1. 4H-SiC (P63mc, #186), Hf-on-Si substitution (HfSi), 4H, Si(k) site, neutral charge state, defect concentration 1×10²⁰ cm⁻³, 300 K, RTA: HSE06 (partly with r2SCAN force constants) + T-matrix and Boltzmann transport (remark: the same calculation in r2SCAN missed its lab check; from a small supercell, whose images affect the defect strongly) cut-off frequency below which phonon modes account for 50% of the lattice heat conduction 6.1 THz, phonon mean free path (MFP) at which cumulative κ reaches 50% of the total 85 nm